Calculated properties

titanium orthosilicate (TiSiO4) (space group F-43m), at 4 GPa by BLYP => electron band mass 3.57 m_0
InSb3S6 (space group R3m) by PBE+D3 => electron band mass 0.23 m_0
Ga3P2As (space group Imm2) by LDA => electron band mass 0.07 m_0
disodium tellurite (Na2TeO3) (space group Pma2), +1.5% uniaxial strain along [100] by PBEsol => electron band mass 1.00 m_0
TaNb2BiO10 (space group Amm2) by r²SCAN => electron band mass 1.07 m_0
Mg6N2PSb (space group P4/mmm) by PBEsol (remark: doubtful) => electron band mass 0.24 m_0
AlLuO3 (space group P3m1) by PBE => electron band mass 0.36 m_0
Ba2ZrTiO6 (space group P4/mmm), +1% biaxial strain in the (001) plane by PW91 => electron band mass 0.65 m_0
Ba3GeS4 (space group Pm-3m) by optB88-vdW => electron band mass 0.23 m_0
Sn2CdZnO4 (space group Pm) by LDA => electron band mass 0.50 m_0
Al3As3N8 (space group Pm) by rev-vdW-DF2 => electron band mass 0.34 m_0
Mg2CdZnO4 (space group P4/mmm) by LAK => electron band mass 0.25 m_0